Computed values

C4GeHf2Ti (P3m1, #156), lattice fixed to that of Hf2TiSiC4 by GGA-PBEsol -> calculated band gap 0.7 eV
InNaSe3Zr (P2_1/m, #11), lattice fixed to that of AgInZrSe3 by GGA-PBEsol -> calculated band gap 0.2 eV